Calculated properties

wurtzite gallium nitride, Pt$_{\mathrm{Ga}}$, charge +1, spin 1, about Cs symmetry, nucleus: Ga with 4 N at 1.93 to 1.99 Å, 3.24 Å from the atom with the most spin, mean of 2 alike by r2SCAN on HSE06 geometries (remark: the ground state is unsure; the isotropic part lacks core polarization; in a test radical the isotropic part was over 25% off the all-electron value) => A$_{iso}$(⁶⁹Ga) 14.9 MHz, ⁶⁹Ga anisotropic hyperfine parameter b (A∥ = a + 2b) 2.14 MHz